Calculated properties

Compound	Space group	Method	Result
Tl₂TeO₃	P3	HSE	theoretical least direct gap 4.03 eV; density 6.48 g/cm³
Rb₂KTlF₆	Fm3̄m	HSE	theoretical least direct gap 6.02 eV